Calculated properties

At the r2SCAN level, an In atom (with a share of the trapped electrons; neighbours O at 2.14, 2.18, 2.30 and 2.32 Å; nearest metal Ga at 2.61 Å; 1.52 Å from the defect) at an O vacancy holding one H (charge -1; as H on metal; the missing O was bonded to 1 In, 1 Ga and 1 Zn; nearest metals In at 1.5 Å, Ga at 1.6 Å, Ga at 2.6 Å, Ga at 3.5 Å and Ga at 3.6 Å) in amorphous InGaZnO4 (a-InGaZnO4) (remark: not checked against measurements; a learned potential made the glass; the structure isn't a minimum in HSE06; metals trap two of the electrons, and in HSE06 such forms are almost never as stable as charge +1; without the cell's charged background, about 0.2 eV higher per unit of positive charge; with the core hole its sign may differ) shows a ΔE_B(In 1s, initial state) with respect to the pristine-film In average of -0.04 eV and an initial-state chemical shift of the In 1s XPS binding energy from the same atom's defect-free value of 0.19 eV. According to r2SCAN, an In atom (bonded to 5 O; 3.09 Å from the defect) at interstitial H (charge -1; as H on metal; nearest metals In at 1.9 Å, In at 2.0 Å, Ga at 2.8 Å, In at 3.0 Å and In at 3.1 Å) in amorphous oxide with a metal composition of In:Ga:Zn = 4:1:1 (remark: not checked against measurements; a learned potential made the glass; usually not the lowest form at this charge; without the cell's charged background, about 0.2 eV higher per unit of positive charge; with the core hole its sign may differ) has a ΔE_B(In 1s, initial state) with respect to the pristine-film In average of -0.12 eV and an initial-state chemical shift of the In 1s XPS binding energy from the same atom's defect-free value of 0.04 eV.